Simulation summary

Crystal & Symmetry & Case & Method & Remark & Calculated band gap [eV] \\
\hline
InGa2As2Sb & Imm2 & (100) surface, 8.4 Å film & HSE03 & - & 1.34 \\
monoclinic Ga1 Sb1 Se2 Te1 & Pm & free-standing 2D crystal, 2-layer & v2-sregTM & - & 0.26 \\
tetragonal Al1 As1 Ga4 P4 & I-4m2 & (100) surface plane, 5.8 Å thick film & HSE06 & - & 0.93 \\
ZrCoSi & Pnma & (010) surface, 3.8 Å film & HSE06 & - & 0.00 \\
orthorhombic Al1 Au2 In1 Ti2 & Amm2 & - & PBEsol+DMFT & - & 0.00 \\
monoclinic Ni1 Pt1 Zn3 & C2/c & (110) surface plane, 8.2 Å thick film & HSE06 & - & 0.00 \\
orthorhombic Hg1 S2 Zn1 & Pmn21 & - & HSE06 & - & 1.47 \\
ZrNiGe half-Heusler & - & - & r2SCAN+rVV10 & - & 0.82 \\
Cu8Si & I4/mmm & (100) surface, 7.5 Å film & HSE06 & - & 0.00 \\
hexagonal La2O2S & P-3m1 & (11-20) surface, 8.0 Å film & LDA & - & 2.33 \\
orthorhombic As2 Ni5 Sn1 & Immm & - & r²SCAN & - & 0.00 \\
Cs2LiFeCl6 & Fm-3m & (110) surface, 14.1 Å film & HSE06 & not the ground state & 2.86 \\
monoclinic Ag1 O2 Rb1 & C2/c & - & r2SCAN+D3(BJ) & - & 1.59 \\
monoclinic Nb2 O6 Sc1 & P21/c & (010) surface plane, 4.8 Å thick film & HSE06 & doubtful: the k-points may have missed a band edge, or a crossing of bands & 0.41 \\
CaYPt2 & P4/mmm & - & r²SCAN & - & 0.00 \\
monoclinic Ag1 La8 Sn2 & C2/m & - & HSE06 & - & 0.00 \\